DFT results

| Compound | System | Functional | Remark | Result |
|---|---|---|---|---|
| decomposition of MoNF₂* to MoF₂* + N* on the Mo/N-terminated (001) surface of β-Mo₂N | - | harmonic transition-state theory on r²SCAN+rVV10//rev-vdW-DF2 | the same calculation in rev-vdW-DF2 missed its lab check on barriers; the saddle has no imaginary mode on a rigid slab; the barrier may be too low, as DFT didn't follow the whole path | log10 of the forward rate coefficient in s⁻¹ at 200 °C -0.2; log10 of the forward rate coefficient in s⁻¹ at 300 °C 2.2; log10 of the forward rate coefficient in s⁻¹ at 400 °C 3.9; common logarithm of the rate constant of the back reaction in s⁻¹ per site, at 300 °C and unit coverages 2.6 |
| C6* (chain) → 2 CCC* on Ir(111) | chain-C6: a chain of bare carbon atoms | harmonic transition-state theory on rev-vdW-DF2 | this method missed its lab check on barriers | log10 of the forward rate coefficient in s⁻¹ at 200 °C -9.1; log10 of the forward rate coefficient in s⁻¹ at 300 °C -5.3; log10 of the forward rate coefficient in s⁻¹ at 400 °C -2.6; common logarithm of the rate constant of the back reaction in s⁻¹ per site, at 300 °C and unit coverages 1.1 |
| the reaction C2* → 2 C* on Si-terminated IrSi(011) (axes b < a < c) | - | harmonic transition-state theory on rev-vdW-DF2 | this method missed its lab check on barriers; a lower path, on which other bonds change too, may exist | log10 of the forward rate coefficient in s⁻¹ at 200 °C -12.8; log10 of the forward rate coefficient in s⁻¹ at 300 °C -8.3; log10 of the forward rate coefficient in s⁻¹ at 400 °C -5.1; common logarithm of the rate constant of the back reaction in s⁻¹ per site, at 300 °C and unit coverages 4.1 |
| conversion of adsorbed CCHCHCHCHC and adsorbed oxygen into adsorbed CCHCHCCHC and adsorbed OH on Ru(0001) | - | harmonic transition-state theory on rev-vdW-DF2 | this method missed its lab check on barriers | log₁₀(k1/s⁻¹), forward step, per site with θ = 1 for each adsorbed reactant, T = 200 °C -1.2; log₁₀(k1/s⁻¹), forward step, per site with θ = 1 for each adsorbed reactant, T = 300 °C 1.4; log₁₀(k1/s⁻¹), forward step, per site with θ = 1 for each adsorbed reactant, T = 400 °C 3.3; common logarithm of the rate constant of the back reaction in s⁻¹ per site, at 300 °C and unit coverages 4.0 |